Calculated properties

## orthorhombic LiTaO3 [Cmcm, No. 63]
DFT (r2SCAN) results
remark: doubtful: it includes the strain energy of another functional's geometry
relative energy vs. the Pnma polymorph: 89.31 meV per atom

## cubic MnAs [Fm-3m, No. 225]
PET-OMat-S (machine-learned potential) results
relative energy vs. the Pnma polymorph: 188.5 meV per atom

## cubic BaCl2 [Fm-3m, No. 225]
PET-MAD-S 1.6+D3(BJ) (machine-learned potential) results
relative energy vs. the Pnma polymorph: 1.84 meV per atom

## cubic CsPbBr3 [Pm-3m, No. 221]
WC results
remark: doubtful: it includes the strain energy of another functional's geometry
relative energy vs. the Pnma polymorph: 28.29 meV per atom